{"compound": "CoSi2", "space_group": "Fm-3m", "system": "cleavage through a sheet of C on Si sites in the (111) plane, fluorite-type structure, 2.05 C per nm² or 1 per 4 primitive cells of the plane, neutral cell, cut between atomic planes 1.53 Å apart, with Si outermost on both sides", "method": "RPBE on rescaled r2SCAN geometries", "remark": "not checked against measurements; may be of another magnetic state", "change in relaxed work of separation per C atom (bulk-to-surface segregation energy, negative if embrittling) [eV]": -0.72, "relative change in relaxed cleavage energy compared with the pristine crystal [%]": -8.7, "energy per unit cross-sectional area to cleave into two relaxed surfaces [J/m^2]": 2.40}